Simulation summary

compound  space group  case  functional  remark  result
Ni2YP2  I4/mmm, no. 139  DFT-r2SCAN optimised crystal structure  r2SCAN with spin–orbit coupling  -  specific Sharvin conductance, (001) plane 0.513 ×10¹⁵ S/m²; specific Sharvin conductance, (100) plane 0.445 ×10¹⁵ S/m²; specific Sharvin conductance, (110) plane 0.438 ×10¹⁵ S/m²; specific Sharvin conductance, (101) plane 0.469 ×10¹⁵ S/m²; specific Sharvin conductance, (111) plane 0.452 ×10¹⁵ S/m²
aqueous conversion of [Ga(C2H8N2)(OH)(H2O)3]²⁺ (octahedral, singlet, ligand bound by 2 amine N) to [Ga(C2H8N2)(OH)(H2O)2]²⁺ (trigonal bipyramidal, singlet, ligand bound by 2 amine N)  -  balanced by liquid water; ligand, in any protonation state: ethylenediamine  ωB97M-V/SMD//B3LYP-D4 with no outer waters  not checked against measurements  standard-state Gibbs free energy change (25 °C) 13.7 kJ/mol
Mo(CO)3(PH3)⁻ formation from gaseous Mo(CO)4(PH3) by electron-induced dipolar dissociation with loss of CO⁺  -  -  ωB97M-V//ωB97X-D3(BJ)  not checked against measurements  minimum energy thermochemically required for the reaction at 0 K 14.69 eV
beta-Si3N4  P63/m  As on N's site, charge -3, spin 1/2, on the N site with 3 Si at a mean 1.74 Å, about C1 symmetry, nucleus: N with 3 Si at 1.70 to 1.82 Å, 4.11 Å from the atom with the most spin  DFT-HSE06  this charge is never the stable one  isotropic ¹⁴N hfcc 17.9 MHz; ¹⁴N anisotropic hyperfine constant b (A∥ = a + 2b) 2.24 MHz; ¹⁴N nuclear quadrupole coupling constant -2.25 MHz; quadrupole asymmetry parameter 0.07; atomic spin population (Voronoi partitioning) 0.051 electrons; PAW-sphere s spin population of the atom 0.006 electrons
cyclo[C(CH2CH3)(SiCl3)CHCHCHCH] adsorbed on Ru/Si-terminated CsCl-type RuSi(110)  -  -  rev-vdW-DF2  -  change in zero-point energy upon adsorption -0.01 eV; net adsorbate charge (Bader partitioning of the electron density) -0.27 e; change in work function due to adsorption of one adsorbate per 1.7 nm² -0.30 eV; highest harmonic wavenumber of the adsorbate 3099 cm^-1
corundum (Al2O3)  -  Hf–O defect pair (Hf_Al–O_i), charge +1, C1 symmetry, local vibrational mode: the 2nd highest of 2, mainly a stretch of Al-O  HSE06 at r2SCAN's lattice  its lab check passed, but had no case like this; may lie within the host's longitudinal optical band  harmonic frequency ω 919 cm^-1
Gd-doped polar orthorhombic Hf0.5Zr0.5O2 (Pca2₁) with Gd on 6.25% of cation sites and charge-compensating vacancies on 1.56% of O sites  -  (111) film, +1% biaxial strain, one Hf15Zr15Gd2O63 SQS  DFT (LDA)  not checked against measurements  lattice constant a 5.228 Å; lattice parameter b 5.038 Å; unit-cell edge c 5.065 Å
1.5×10²¹ cm⁻³ In-doped Si3Ge (P-4m2 host, Ge-site dopant fraction 12.5%)  -  long-range-ordered alloy, regularly spaced neutral dopants, constrained to the pristine r2SCAN cell, no SO coupling  TASK on r2SCAN geometries  not checked against measurements  spectral weight of the unfolded band at the Fermi surface 68 %; In contribution to the band at the Fermi level 12 %; projected weight of the undoped band on the atom to be replaced, at the Fermi surface 4.3 %